β-ZrF4(-111) slab, ligand transfer F* + GaCl3 → Cl* + GaFCl2, which hands Cl to a top Zr atom (originally bonded to 6 F), 1.80 nm^2 surface supercell by HSE06-D3(BJ)//r2SCAN+rVV10 (remark: not checked against measurements) => reactant adsorption energy before reaction (negative means binding) -1.13 eV, reaction energy ΔE = E(separated products) − E(separated reactants) 0.62 eV, E(adsorbed products) − E(separated reactants) -0.52 eV, energy of the desorbed gaseous product relative to its adsorbed state 1.14 eV
metal-insulator-metal stack of monoclinic (010) HfO2 with (001) TiN electrodes and an additional oxygen dose of 7.5 × 10¹⁴ atoms/cm², O atom (bonded to 2 Ti at 1.92 to 2.11 Å and 1 Hf at 2.07 Å; 2.9 Å from the defect's centre; 1.8 Å into the monoclinic HfO2(010) from the electrode's outer plane) at N on O's site (1.5 Å into the monoclinic HfO2(010) from the electrode's outer plane) in a stack by PBEsol ΔSCF on r2SCAN geometries (remark: atoms' shifts narrowly missed their lab check; one small model of the interface; includes a wider rearrangement of the stack) => change in the same atom's O 1s binding energy on introducing the defect -0.65 eV, O 1s initial-state shift referenced to the same atom without the defect -0.48 eV, core-hole screening contribution to the O 1s shift with respect to the same atom in the absence of the defect -0.17 eV
a single Al adatom on Si(111), with one F on each top Si atom by transition-state theory on r2SCAN+rVV10 (remark: this method missed its lab check on barriers; may depend on the cell and k-mesh; an idealized termination; only a scale, as the barrier is under 3 kT) => adatom hop rate per path along the easy diffusion direction at 25 °C 5.6e+11 s⁻¹, adatom hop rate per path along the easy diffusion direction at 100 °C 7.1e+11 s⁻¹, adatom hop rate per path along the easy diffusion direction at 250 °C 9.5e+11 s⁻¹, adatom hop rate per path along the easy diffusion direction at 400 °C 1.1e+12 s⁻¹
gas-phase silyl group transfer between SiBr4 and SiHCl3 producing SiBr3SiCl3 and HBr by transition-state theory with Eckart tunneling on PW6B95-D3(BJ)//ωB97X-D3(BJ) (remark: not checked against measurements) => common logarithm of the high-pressure limiting rate coefficient in cm³ molecule⁻¹ s⁻¹ at 100 °C -51.1, common logarithm of the high-pressure limiting rate coefficient in cm³ molecule⁻¹ s⁻¹ at 200 °C -43.4, common logarithm of the high-pressure limiting rate coefficient in cm³ molecule⁻¹ s⁻¹ at 300 °C -38.4, common logarithm of the high-pressure limiting rate coefficient in cm³ molecule⁻¹ s⁻¹ at 400 °C -34.8
Ta5N6 in P63/mcm, Au on Ta's site, the lowest of the inequivalent sites by DFT-r2SCAN (remark: not checked against measurements; the ideal crystal is unstable in this method) => dissolution energy of Au with elemental bulk Au and Ta as reference states 5.41 eV
conversion of [Hf(H3SiO4)(OH)5]²⁻ and H4SiO4 to [Hf(H3SiO4)2(OH)4]²⁻ and H2O in the aqueous phase, ligand, in any protonation state: silicate by r2SCAN-D4/SMD//B3LYP-D4 with 12 explicit outer waters (remark: not checked against measurements, and ωB97M-V/SMD's mean absolute error on binding constants is 2.5 log units) => log K at 25 °C 4.0
amorphous In-Ga-Zn oxide (In:Ga:Zn = 2:1:2), Ga atom (neighbours O at 1.91, 1.93, 1.94 and 2.08 Å; H at 1.68 Å; nearest metal In at 2.96 Å; 1.58 Å from the defect) at an O vacancy holding one H (charge 0; as H on metal; the missing O was bonded to 2 In and 1 Ga; nearest metals Ga at 1.6 Å, In at 1.7 Å, Ga at 3.3 Å, In at 3.4 Å and Zn at 3.5 Å) by DFT-r2SCAN (remark: a learned potential made the glass; it may ionize in a larger cell; this form is never the stable one in HSE06) => s-orbital spin population in the atom's PAW sphere -0.005 electrons, p component of the local spin magnetization in the PAW sphere 0.001 electrons, d spin density integrated over the atom's PAW sphere 0.010 electrons
clean beta-phase Si3N4(10-10) substrate after CO adsorption, adsorbed as the whole molecule, 0.76 per square nanometre by r2SCAN+rVV10 (remark: a bond of the surface opens) => net Bader charge of the adsorbate 0.62 e, E_vac(after adsorption) − E_vac(before adsorption) 0.24 eV